First-principles data

1. Al4Pt4Th3 (Immm, No. 71): r2SCAN calculated bandgap 0.00 eV
2. Na3Ag2Cl6 (R-3m): HSE06 calculated bandgap 0.00 eV
3. InLaLi2O4 (I-42m, No. 121): HSE06 calculated bandgap 4.66 eV
4. PuVCl6 (C2/m): HSE06 calculated bandgap 1.73 eV